Computed values

[HSE06 hybrid DFT] GaSb3Se4Te2 (R3m), (0001)-plane biaxial strain: +0.8%: calculated minimum direct energy gap = 0.635 eV
[rev-vdW-DF2] MgHfF6 (C2/m): calculated minimum direct energy gap = 7.361 eV
[DD-r2SCANH] NaSrSeCl (R3m): calculated minimum direct energy gap = 4.750 eV
[HSE06+D3(BJ)] rhombohedral Bi2Te3 (R-3m): calculated minimum direct energy gap = 0.851 eV; vs experiment: smallest direct gap = 0.18 eV
[TASK] LaSc5O9 (Cm), -1.6% uniaxial strain along [010]: calculated minimum direct energy gap = 4.544 eV
[HLE16] Ag2MgSiS3Se (Cm): calculated minimum direct energy gap = 2.674 eV
[optB88-vdW] RbInW2O8 (P-3m1): calculated minimum direct energy gap = 4.730 eV
[HSE06 hybrid DFT] Ca3Tl3SeS2Cl3 (Cm), uniaxial [100] strain of +2%: calculated minimum direct energy gap = 3.534 eV
[DFT (PBEsol)] wurtzite-derived Mg2PN3, uniaxial [001] strain of -1%: calculated minimum direct energy gap = 4.334 eV
[HSE06 hybrid DFT] Pb3SnO6 (R-3), uniaxial [11-20] strain of +2%: calculated minimum direct energy gap = 2.399 eV
[SOGGA11-X] LiHg2BSe4 (I-4): calculated minimum direct energy gap = 3.213 eV
[HSE06 hybrid DFT] HfTiSn2C4 (P3m1), (11-20)-plane biaxial strain: -1%: calculated minimum direct energy gap = 2.053 eV
[DFT-LDA] K3AgBr2 (I4/mmm): calculated minimum direct energy gap = 1.919 eV
[HSEsol] Sr4PBiO (I4mm): calculated minimum direct energy gap = 1.687 eV
[HSE06+D3(BJ)] Ga2TeS (R3m), at p = 4 GPa: calculated minimum direct energy gap = 1.168 eV
[CAM-B3LYP] Cu3N (Pm-3m): calculated minimum direct energy gap = 4.482 eV; vs experiment: Cu3N (Pm-3m): smallest direct gap = 2.15 eV (film, direct, activated reactive evaporation)